Calculated properties

1. Gd2MgIrO6 [P21/c]: DFT-r2SCAN net magnetic moment μ 1.30 μ_B/atom
2. NbNiB2 [Pnma]: DFT-r2SCAN Nb-site Vzz 2.60 ×10²¹ V/m², electric field gradient asymmetry η at the niobium nucleus 0.08, absolute value of eQV_zz/h at the niobium nucleus 20.1 MHz, highest ν_NQR(Nb) 3.35 MHz, Ni-site Vzz -0.65 ×10²¹ V/m², electric field gradient asymmetry η at the nickel nucleus 0.28
3. SrCaY2 [P4mm]: DFT-r2SCAN ratio of absorption cross-section to particle volume for a small sphere suspended in water at wavelengths of 400 to 700 nm 38 μm²/μm³, ratio of absorption cross-section to particle volume for a small sphere suspended in water at wavelengths of 700 to 1350 nm 6.1 μm²/μm³
4. Sr5Cu [Cm]: DFT-r2SCAN average volume per atom 47.4 Å³/atom
5. C12H10N2O4S [P-1]: r²SCAN+rVV10 n(C 2p) per atom summed over filled states 2.8, normalized first moment of the occupied C 2p projected density of states about the VBM -4.69 eV, n(H 1s) per atom summed over filled states 0.7, normalized first moment of the occupied H 1s projected density of states about the VBM -5.87 eV, n(O 2p) per atom summed over filled states 4.6, normalized first moment of the occupied O 2p projected density of states about the VBM -3.65 eV
6. Cs2BaInBi2 [Pmc21]: r²SCAN+rVV10 average volume per atom 41.9 Å³/atom
7. LaY3S6 [P21/m]: DFT-r2SCAN effective electron mass in the b direction 0.46 mₑ, electron effective mass at 14° from c* 0.90 mₑ, conduction-band effective mass at 14° from the a axis 1.5 mₑ
8. LaZn2GaGe [P4/nmm]: DFT-r2SCAN La-site Vzz 5.50 ×10²¹ V/m², electric field gradient asymmetry η at the lanthanum nucleus 0.00, absolute value of eQV_zz/h at the lanthanum nucleus 27.4 MHz, highest ν_NQR(La) 5.87 MHz, Ga-site Vzz -8.19 ×10²¹ V/m², electric field gradient asymmetry η at the gallium nucleus 0.00
9. TaCo4Zn3 [I4/mmm]: DFT-r2SCAN modulus of the Co atomic spin moment with SO coupling 1.25 μB
10. Ca3ZnAl3Sn2 [P-62m]: DFT-r2SCAN (remark: metallic, and in good metals electrons carry most of the heat) electronic contribution to the thermal conductivity at room temperature (Wiedemann–Franz law) 15 W m⁻¹ K⁻¹, B/G 1.52, speed of sound (longitudinal) 5.05 km s⁻¹, shear sound velocity 2.99 km s⁻¹, mean sound speed 3.31 km s⁻¹, θD 345 K, minimum phonon thermal conductivity 0.75 W m⁻¹ K⁻¹
11. CaCo2Si2N [I4/mmm]: DFT-r2SCAN optical dielectric constant (real part, 633 nm) 5.3, ε″(633 nm) 12
12. Na2Mn2S3 [C2/c]: DFT-r2SCAN heat of formation -1.25 eV/atom
13. Rb2UOs3O12 [C2]: DFT-HSE06 calculated energy gap 0.14 eV
14. Nb4SnB2As [P-6m2]: DFT-r2SCAN 11 component of the elastic stiffness tensor in Voigt notation 287 GPa, 12 component of the elastic stiffness tensor in Voigt notation 102 GPa, 13 component of the elastic stiffness tensor in Voigt notation 126 GPa, 33 component of the elastic stiffness tensor in Voigt notation 308 GPa, 44 component of the elastic stiffness tensor in Voigt notation 148 GPa
15. CuGeTe4 [C2/m]: r²SCAN+rVV10 optical dielectric constant (real part, 633 nm) -25, ε″(633 nm) 12
16. MgZnS2 [Pmc21]: DFT-r2SCAN E(VB) − E(VB−1) 0.00 eV